[SevenNet-l3i5 (machine-learned potential)] Sc4Rh3Cu in P4/mmm: formation energy = -0.9 eV atom⁻¹
[DFT-PBEsol] Zr4PtIn2Ga in I4/mmm, tetragonal: formation energy = -0.6 eV atom⁻¹
[GAM] IrPtCo6Ni2 in Pm, monoclinic: formation energy = 0.0 eV atom⁻¹
[SG4] SrLaCuSe3 in P21/m, monoclinic (remark: doubtful: it includes the strain energy of another functional's geometry): formation energy = -1.5 eV atom⁻¹
[DFT-r2SCAN] Pd2AlS3 in Cm, monoclinic: formation energy = -0.7 eV atom⁻¹
[DFT-HSE06] TiCuSb in I4/mmm (remark: doubtful: it includes the strain energy of another functional's geometry): formation energy = -0.3 eV atom⁻¹
[SCAN+rVV10] Ag2InBSe4 in I-4, tetragonal: formation energy = -0.3 eV atom⁻¹
[PET-OMat-S (machine-learned potential)] Ni4Cu3Zn in I4/mmm: formation energy = 0.0 eV atom⁻¹
[DFT-HSE06] V5Pd in C2/m, monoclinic (remark: doubtful: it includes the strain energy of another functional's geometry): formation energy = -0.2 eV atom⁻¹
[PET-MAD-S 1.6 (machine-learned potential)] La4GeP2Se in P-1: formation energy = -1.7 eV atom⁻¹
[DFT-r2SCAN] Hf2TaNbO8 in Cmm2, orthorhombic: formation energy = -3.2 eV atom⁻¹
[SevenNet-l3i5 (machine-learned potential)] TiCu2 in Cmcm, orthorhombic: formation energy = -0.1 eV atom⁻¹
[DFT-PBEsol] Y3MoC3 in Cmcm, orthorhombic: formation energy = -0.4 eV atom⁻¹
[rVV10] Hf2TiTe6 in R-3, rhombohedral: formation energy = -0.7 eV atom⁻¹
[r²SCAN+D3(BJ)] ordered VSe0.25S1.75 in P3m1, trigonal (remark: doubtful: it includes the strain energy of another functional's geometry): formation energy = -1.1 eV atom⁻¹
[r²SCAN+SOC] NbCu2Zn3 in P4/mmm, tetragonal (remark: doubtful: it includes the strain energy of another functional's geometry): formation energy = -0.1 eV atom⁻¹
[DFT-HSE06] Ba2SrPd in Immm, orthorhombic (remark: doubtful: it includes the strain energy of another functional's geometry): formation energy = -0.4 eV atom⁻¹
[DFT (LDA)] AgHg2AlS4 in Ama2, orthorhombic (remark: doubtful: it includes the strain energy of another functional's geometry): formation energy = -0.5 eV atom⁻¹
[DFT-r2SCAN] RbKPt2O4 in Amm2, orthorhombic: formation energy = -1.1 eV atom⁻¹
[DFT (LDA)] hexagonal Mn3Ge (remark: doubtful: it includes the strain energy of another functional's geometry): formation energy = 0.4 eV atom⁻¹
[HSE06+D3(BJ)] MoReS3Te in Pm (remark: doubtful: it includes the strain energy of another functional's geometry): formation energy = -0.5 eV atom⁻¹
[SevenNet-0 (machine-learned potential)] CaLa2RhS5O in P1, triclinic: formation energy = -1.7 eV atom⁻¹
[PET-OMat-S (machine-learned potential)] Fe3Co2Ni in P4mm: formation energy = 0.0 eV atom⁻¹
[DFT-HSE06] MgPtAgGa in F-43m, cubic (remark: doubtful: it includes the strain energy of another functional's geometry): formation energy = -0.5 eV atom⁻¹
[DFT-PBEsol] AgSbH6 in Fm-3m, cubic: formation energy = 0.4 eV atom⁻¹
[PET-OMat-S (machine-learned potential)] Sr2NiCuP2 in P-6m2: formation energy = -0.8 eV atom⁻¹
[DFT-PBEsol] ordered In0.5Al1.5O3 in Cm, monoclinic: formation energy = -2.6 eV atom⁻¹
[DFT-PBEsol] CuIn3 in P21/m, monoclinic: formation energy = 0.0 eV atom⁻¹
[WC] PtCdAg3 in Cm, monoclinic (remark: doubtful: it includes the strain energy of another functional's geometry): formation energy = -0.1 eV atom⁻¹
[DFT-HSE06] zinc telluride in Pmmn, orthorhombic: formation energy = -0.5 eV atom⁻¹ [experiment: ZnTe (zincblende, F-43m): formation enthalpy -119.2 kJ/mol (298 K)]
[DFT-PBEsol] Nb2Al3Pt3 in Pmmn, orthorhombic: formation energy = -0.6 eV atom⁻¹
[vdW-DF2] Na4Al2Sc2Te3Se5 in Cm, monoclinic (remark: doubtful: it includes the strain energy of another functional's geometry): formation energy = -1.1 eV atom⁻¹